Task: estimate the scalar-relativistic PBE0 result for the V + Lu system (two neutral atoms in free space) (energies in the center-of-mass system, collision at zero impact parameter, lowest state found) (remark: not checked against measurements).
Answer: distance of closest approach (at 1 eV) 1.897 Å, distance of closest approach (at 3 eV) 1.729 Å, distance of closest approach (at 10 eV) 1.511 Å, distance of closest approach (at 30 eV) 1.295 Å, distance of closest approach (at 100 eV) 1.043 Å and distance of closest approach (at 300 eV) 0.830 Å

Task: estimate the rev-vdW-DF2 result for an ordered monolayer of the carboxylic acid C13H10O2 (R-COOH → RCOO* + H*, R = biphenyl-4-yl, H* on a surface anion) on clean (101) facet of anatase-phase TiO$_2$ (molecules packed at 3.45 per nm², 2 to a cell) (remark: this kind of calculation missed its lab check; protons moved, so the layer isn't quite the equation's product).
Answer: monolayer thickness (from the uncoated surface's top atom to the molecules', not counting H) 8.8 Å

Task: estimate the LAK ΔSCF on r²SCAN geometries result for a hydroxyl's O at interstitial H (charge +1) in amorphous In-Ga-Zn-O (In:Ga:Zn = 10:1:1) (remark: a learned potential made the glass; without the cell's charged background, about 0.2 eV higher per unit of positive charge; some sites aren't minima in HSE06; some sites include a lasting rearrangement of the glass).
Answer: core-level O 1s binding-energy shift (relative to its element's mean in the defect-free film, mean over 15 sites) 1.74 eV, core-level O 1s binding-energy shift (relative to its element's mean in the defect-free film, lowest of 15 sites) 0.88 eV, core-level O 1s binding-energy shift (relative to its element's mean in the defect-free film, highest of 15 sites) 2.48 eV, core-level O 1s binding-energy shift (relative to its element's mean in the defect-free film, mean over the 4 sites where it's bonded to 2 In) 1.62 eV, core-level O 1s binding-energy shift (relative to its element's mean in the defect-free film, mean over the 4 sites where it's bonded to 2 In and 1 Zn) 1.81 eV and core-level O 1s binding-energy shift (relative to its element's mean in the defect-free film, mean over the 7 sites where it's bonded to 3 In) 1.76 eV

Task: estimate the r²SCAN+rVV10 result for GaEt3 adsorbed on α-cristobalite SiO2(101) with 4.9 single silanols per nm² (non-dissociative adsorption, θ = 0.61 nm⁻²).
Answer: net Bader charge on the adsorbate 0.00 e and vacuum level shift on adsorption 0.04 eV

Q: What does rev-vdW-DF2 on r²SCAN+rVV10 geometries give for the reaction Si-O + HCl → Si-Cl + H-O of one molecule with one Si-O bond in amorphous SiO$_2$ with one OH group per six Si atoms (Si$_{36}$O$_{75}$H$_6$ model) (single typical site: bond length 1.6 Å, Si under attack with 4 O neighbors, departing O with 2 Si neighbors and a bond angle of 150°) (remark: barely checked against measurements; the glass is a bond-switching model; probably about 0.2 eV too low, to judge by coupled cluster on molecules)?
A: The transition-state energy (relative to the free gas and the empty glass) is 1.71 eV and the activation barrier (from the molecule's lowest state beside the bond) is 2.11 eV.

Task: estimate the r²SCAN+rVV10 result for polar orthorhombic (Pca21) Hf0.5Zr0.5O2 with Ti on 25% of the cation sites (stress-free, one quasi-random Hf12Zr12Ti8O64 cell, uniform polarization reversal through the tetragonal structure) (remark: the tetragonal structure is no minimum here, so the path may pass by others).
Answer: volume per cation site (at the transition state) 32.85 Å³ and calculated band gap (at the transition state) 3.3 eV

Task: estimate the r²SCAN result for the Σ55 (9-52)[11-2] symmetric tilt grain boundary in bcc Ta (remark: not checked against measurements).
Answer: work of cleaving the perfect crystal on the boundary's planes 5.67 J/m²

Task: estimate the harmonic transition-state theory on optB88-vdW//rev-vdW-DF2 result for the bond-breaking step that turns adsorbed COH into adsorbed CO plus hydrogen adatom on Co/Si-terminated CoSi$_2$(110) (remark: the same calculation in rev-vdW-DF2 missed its lab check on barriers).
Answer: log10 of the forward rate constant in s⁻¹ (200 °C) 7.4, log10 of the forward rate constant in s⁻¹ (300 °C) 8.4, log10 of the forward rate constant in s⁻¹ (400 °C) 9.1 and log10 of the backward rate constant in s⁻¹ (300 °C, per site at unit coverages) -4.6

Q: What does rev-vdW-DF2 give for CoCp(CO)2 adsorbed on bare Rh(111) (non-dissociative adsorption, θ = 1.01 nm⁻²) (remark: at best metastable, as a reacted form is lower in r2SCAN+rVV10)?
A: The shortest bond from adsorbate C to surface Rh is 1.93 Å.

Q: What does r²SCAN give for an O atom (bonded to 2 In and 2 Ga; 2.45 Å from the defect) at an O vacancy holding one H (charge -1; as H on metal; the missing O was bonded to 3 In and 1 Ga; nearest metals In at 1.6 Å, In at 1.7 Å, In at 2.5 Å, In at 3.3 Å and In at 3.4 Å) in amorphous In-Ga-Zn-O (In:Ga:Zn = 4:1:1) (remark: not checked against measurements; a learned potential made the glass; it may ionize in a larger cell; metals trap two of the electrons, and in HSE06 such forms are almost never as stable as charge +1; without the cell's charged background, about 0.2 eV higher per unit of positive charge; with the core hole its sign may differ)?
A: The initial-state O 1s binding-energy shift (relative to its element's mean in the defect-free film) is 0.17 eV and the initial-state O 1s binding-energy shift (relative to the same atom without the defect) is -0.42 eV.

Q: What does HSE give for the point defect Mg$_{Ga}$ in wurtzite GaN (P6$_3$mc) (charge 0, spin 1/2, about C1 symmetry, nucleus: Ga with 4 N at 1.94 to 1.95 Å, 4.85 Å from the atom with the most spin) (remark: may not be the lowest state of this charge; the cell is far too small for this state; the isotropic part lacks core polarization)?
A: The principal ⁶⁹Ga hyperfine value (smallest in size) is -24.4 MHz, the principal ⁶⁹Ga hyperfine value (middle in size) is -26.6 MHz and the principal ⁶⁹Ga hyperfine value (largest in size) is -27.5 MHz.

Task: estimate the r²SCAN+rVV10//rev-vdW-DF2 result for the elementary step *Al(N(CH$_3$)$_2$) + *H → *Al + *HN(CH$_3$)$_2$ on the Al/Ni termination of NiAl(110) (remark: the same calculation in rev-vdW-DF2 missed its lab check; the saddle is only one stage's, and another may be higher; DFT didn't follow the whole path).
Answer: activation barrier from the separately adsorbed reactants 1.53 eV

Task: estimate the B2GP-PLYP-D3(BJ)//ωB97X-D3(BJ) result for dissociative electron attachment to gas-phase PdCl$_2$ yielding Cl⁻ and PdCl (remark: not checked against measurements).
Answer: thermochemical threshold energy at 0 K -1.40 eV

Q: What does a collision-limit estimate on ωB97M-V//PBE0-D3(BJ) give for the gas-phase reaction In(allyl)Cl2 → InCl2 + allyl (remark: not checked against measurements)?
A: The log10 of an upper bound on the high-pressure rate constant in s⁻¹ (200 °C) is -3.2, the log10 of an upper bound on the high-pressure rate constant in s⁻¹ (300 °C) is 0.6 and the log10 of an upper bound on the high-pressure rate constant in s⁻¹ (400 °C) is 3.2.

Q: What does PBEsol (partly with r²SCAN force constants) + T-matrix and Boltzmann transport give for the point defect Cl$_{C}$ in diamond (C) (charge state +2, 1 unpaired electron, free-carrier scattering neglected) (remark: the same calculation in r2SCAN missed its lab check on dopants that give free carriers; leaves out scattering by the defect's spin or reorientation; from a small supercell, whose images affect the defect strongly; the force constants are rough)?
A: The lattice thermal conductivity at 300 K (1e17 defects/cm³) is 2290 W/(m K), the lattice thermal conductivity at 300 K (1e18 defects/cm³) is 2080 W/(m K), the lattice thermal conductivity at 300 K (1e19 defects/cm³) is 1310 W/(m K) and the lattice thermal conductivity at 300 K (1e20 defects/cm³) is 434 W/(m K).

Task: estimate the HSE06 ΔSCF on r²SCAN+rVV10 geometries result for an Al atom (in CH3Al; bonded to C, and to 2 O of the surface) of the adsorbed product of the step AlMe2* → AlMe* + Me* (earlier: AlMe3 monomer dissociates at its bond to Me) on bare a-InGaZnO$_4$ surface (adsorbate coverage of 0.86 per nm²) (remark: not checked against measurements; one small patch, and a learned potential made the glass; the product may have lower forms).
Answer: core-level Al 2p3/2 binding-energy shift (relative to Al bonded to 3 C in gaseous AlMe3) 0.24 eV